Computed values

Formula; Symmetry; Theory; Remark; Pugh's ratio B/G; Longitudinal acoustic velocity [km s⁻¹]; Transverse acoustic velocity [km s⁻¹]; vm [km s⁻¹]; Debye temperature TD [K]; Minimum lattice thermal conductivity [W/mK]
Sc2Ir3Si; R-3m; r2SCAN; metallic, and in good metals electrons carry most of the heat; 2.23; 5.30; 2.81; 3.14; 371; 0.96
La4PdPTe2; P2/m; r2SCAN+rVV10; metallic, and in good metals electrons carry most of the heat; 2.55; 3.88; 1.97; 2.21; 210; 0.44